DFT results

| Compound | Case | Theory | Remark | Result |
|---|---|---|---|---|
| InGaZnO4 (amorphous, initially bare) after HCl adsorption to a surface coverage of 6.0 per square nanometer | 1.16 nm^2 surface supercell | r2SCAN+rVV10 | a rebuilt layer, which a real surface needn't reach; from a provisional projection; one patch of a glass that a learned potential made | pre-modification mean ICOHP of the back bonds to O that survive, at surface Ga that becomes bonded to 1 added Cl -6.02 eV; average Ga-O back-bond ICOHP after surface modification (unbroken bonds, surface Ga with 1 added Cl) -5.34 eV |
| α-cristobalite SiO2(101) slab with 4.9 surface F per nm² plus 2 F in place of each of 3.7 O per nm² | 1.63 nm^2 surface supercell | r2SCAN+rVV10 | from a provisional projection | pre-modification mean ICOHP of the back bonds to O that survive, at surface Si that becomes bonded to 1 added F -9.07 eV; average Si-O back-bond ICOHP after surface modification (unbroken bonds, surface Si with 1 added F) -9.22 eV |
| initially bare bixbyite In2O3(111), after adsorbing 1.7 HF per nm² | 1.78 nm² cell | r2SCAN+rVV10 | from a provisional projection | pre-modification mean ICOHP of the back bonds to O that survive, at surface In that becomes bonded to 1 added F -3.83 eV; average In-O back-bond ICOHP after surface modification (unbroken bonds, surface In with 1 added F) -3.46 eV |
| HCl-covered rutile TiO2(110) (1.7 HCl/nm², initially bare) | 1.15 nm^2 surface supercell | r2SCAN+rVV10 | from a provisional projection; sensitive to the slab's thickness | pre-modification mean ICOHP of the back bonds to O that survive, at surface Ti that becomes bonded to 1 added Cl -4.71 eV; average Ti-O back-bond ICOHP after surface modification (unbroken bonds, surface Ti with 1 added Cl) -3.87 eV |
| hydroxylated rutile SnO2(110), with 4.7 terminal OH and 4.7 bridging OH per nm², after replacing 9.3 OH per nm² by Cl | 1.29 nm^2 surface supercell | r2SCAN+rVV10 | from a provisional projection; sensitive to the slab's thickness | pre-modification mean ICOHP of the back bonds to O that survive, at surface Sn that becomes bonded to 1 added Cl -4.54 eV; average Sn-O back-bond ICOHP after surface modification (unbroken bonds, surface Sn with 1 added Cl) -4.34 eV |
| hydroxylated α-Al2O3(0001) (15.3 μ-OH nm⁻²) after Br-for-OH substitution at 0.7 nm⁻² | 1.37 nm^2 surface supercell | r2SCAN+rVV10 | from a provisional projection | pre-modification mean ICOHP of the back bonds to O that survive, at surface Al that becomes bonded to 1 added Br -4.72 eV; average Al-O back-bond ICOHP after surface modification (unbroken bonds, surface Al with 1 added Br) -5.00 eV |
| HF-adsorbed bixbyite Y2O3(111) (6.2 HF/nm², initially bare) | 1.94 nm^2 surface supercell | r2SCAN+rVV10 | a rebuilt layer, which a real surface needn't reach; from a provisional projection | pre-modification mean ICOHP of the back bonds to O that survive, at surface Y that becomes bonded to 1 added F -3.63 eV; average Y-O back-bond ICOHP after surface modification (unbroken bonds, surface Y with 1 added F) -3.29 eV |
| aminated monoclinic HfO2(001), with 3.8 bridging NH2 and 3.8 bridging OH per nm², after replacing 3.8 NH2 per nm² by F | 1.05 nm^2 surface supercell | r2SCAN+rVV10 | from a provisional projection; the starting surface has a lower form | pre-modification mean ICOHP of the back bonds to O that survive, at surface Hf that becomes bonded to 1 added F -4.73 eV; average Hf-O back-bond ICOHP after surface modification (unbroken bonds, surface Hf with 1 added F) -4.78 eV |
| hydroxylated β-Ga2O3(010), with 5.8 terminal OH and 5.8 bridging OH per nm², after replacing 5.8 OH per nm² by F | 1.37 nm² cell | r2SCAN+rVV10 | from a provisional projection | pre-modification mean ICOHP of the back bonds to O that survive, at surface Ga that becomes bonded to 1 added F -5.27 eV; average Ga-O back-bond ICOHP after surface modification (unbroken bonds, surface Ga with 1 added F) -5.29 eV |